DFT results

Formula  Symmetry  Case  Method  Remark  Energy of formation [eV per atom]
Tl3SeO4F  I4/mcm, no. 140  -  SevenNet-l3i5 (machine-learned potential)  -  -1.03
TaW3S5Te3  P3m1, no. 156  -  r²SCAN+D3(BJ)  -  -0.66
Nb2W2CN2  C2, no. 5  C2 ordered phase  DFT (r2SCAN)  -  -0.53
Y4Ag3Zn  P4/mmm  -  DFT (r2SCAN)  -  -0.37
Rb4HfS4  I-42m, no. 121  -  hybrid DFT (HSE06)  -  -1.41
ordered Mo0.5W0.5Se3  P4mm, no. 99  -  AM05  doubtful: it includes the strain energy of another functional's geometry  0.17
Cd6SnS3Se4  Cm, no. 8  -  MACE-MPA-0 (machine-learned potential)  -  -0.48
AlGa3AsSb3  P3m1, no. 156  -  MS-PBEl  doubtful: it includes the strain energy of another functional's geometry  -0.16